DFT results

Compound	Symmetry	System	Theory	Remark	Result
ordered Na0.5Li0.5SnCl3	R3	-	vdW-DF2	-	E_f -1.6 eV atom⁻¹
VMoCr2N4	P-6m2	(0001) biaxial strain, ε = -0.75%	MACE-MPA-0 (machine-learned potential)	-	volume 9 Å^3/atom
CaGe2S3	I4/mmm	-	r2SCAN	-	volume 21 Å^3/atom
Ti2GeN	R-3m	-	PET-MAD-S 1.6 (machine-learned potential)	without LO-TO splitting	highest Γ-point phonon frequency 582 1/cm
Al7PSb6	I-4m2	-	PBEsol	doubtful	mean electronic dielectric constant ε_∞ 11.60; directionally averaged long-wavelength refractive index 3.406
PbZn2Y2	P4/mbm	-	r²SCAN+rVV10	-	E_f -0.5 eV atom⁻¹
Ti3TaIn2C2	P3m1	-	HSE06	-	bulk modulus B_0 158 GPa
TiSc2Sr3O9	P-3m1	-	SevenNet-0 (machine-learned potential)	without LO-TO splitting	highest Γ-point phonon frequency 719 1/cm